Computed values

When cubic Cu$_{4}$ZrHf in F$\bar{4}$3m is calculated with GGA-PBEsol, the bulk modulus is 147 GPa.
When rhombohedral Cd$_{3}$Mg$_{2}$S$_{4}$Te in R3m is calculated with r²SCAN, the volume is 26.3 Å³ per atom.
We ran rMS-RPBEl on trigonal Sc$_{2}$Cu$_{2}$GeSn in P3m1 and found that its formation energy is -0.62 eV per atom.
When tetragonal Al$_{4}$PAs$_{3}$ in P$\bar{4}$m2 is calculated with GFN1-xTB (tight binding), the volume is 21.6 Å³ per atom.
We ran G0W0+BSE on monoclinic KHBrI in Pm and found that its binding energy of the lowest direct exciton is 1.009 eV, its energy of the lowest bright exciton is 5.468 eV and its refractive index at 589 nm with excitons is 1.737.
When SrCO3 in Imm2 is calculated with HSE (remark: doubtful: two programs disagree under PBEsol), the theoretical band gap is 6.31 eV.
When hexagonal NiCuTa in P6$_{3}$/mmc is calculated with PET-OMat-S (machine-learned potential) (remark: doubtful: the cell is unstable against strain in DFT), the elastic constant C11 is 223.4 GPa, the elastic constant C12 is 223.6 GPa, the elastic constant C13 is 115.2 GPa, the elastic constant C33 is 312.0 GPa and the elastic constant C44 is 38.68 GPa.
We ran PET-OMat-S (machine-learned potential) on Hf5TiFe4Ni2 in I4/mmm and found that its formation energy is -0.35 eV per atom.
We ran optB88-vdW on orthorhombic InCd$_{2}$LiTe$_{2}$Se$_{2}$ in Fmm2 and found that its electron effective mass is 0.11 electron masses.
We ran MACE-MPA-0 (machine-learned potential) on triclinic Ag$_{2}$CaSiSe$_{3}$S in P1 and found that its volume is 25.1 Å³ per atom.
We ran r²SCAN on hexagonal AgBaSi in P6$_{3}$/mmc and found that its density is 5.392 g/cm³, its mean distance to the nearest neighbour is 2.892 Å, its lattice constant a is 4.432 Å, its lattice constant c is 9.897 Å and its mean distance from the Ag site to its 3 nearest neighbours is 2.559 Å.
When orthorhombic Au$_{5}$Cr in Cmmm is calculated with MACE-MPA-0 (machine-learned potential), the shear modulus (Hill average) is 26.64 GPa, the Young's modulus (Hill average) is 74.89 GPa, the Poisson's ratio (Hill average) is 0.406, the longitudinal speed of sound in a polycrystal is 3.221 km/s, the transverse speed of sound in a polycrystal is 1.284 km/s and the elastic Debye temperature is 166.0 K.
When tetragonal Si$_{2}$Sn in P4/nmm is calculated with GGA-PBEsol, the density is 4.112 g/cm³, the mean distance to the nearest neighbour is 2.498 Å, the lattice constant a is 4.187 Å, the lattice constant c is 8.059 Å and the mean distance from the Si site to its first shell of neighbours is 3.151 Å.
We ran GGA-PBEsol on RhPtAs in F-43m and found that its lowest optical phonon at the zone centre (negative if imaginary) is 165.6 cm⁻¹.
When rhombohedral La$_{2}$Ca$_{3}$ in R$\bar{3}$m is calculated with HISS, the theoretical band gap is 0.00 eV.
When rhombohedral AgCs$_{2}$Cl in R3m is calculated with revTPSS, the theoretical band gap is 1.57 eV.